{"formula": "rhombohedral ordered Mg0.5Zn0.5S0.625Se0.375", "sg": "R3m", "xc": "PBEsol", "CBM effective mass [m_0]": 0.19}
{"formula": "trigonal Pd3CoSe2Te2", "sg": "P3m1", "xc": "PBE", "ΔEf [eV atom⁻¹]": -0.23}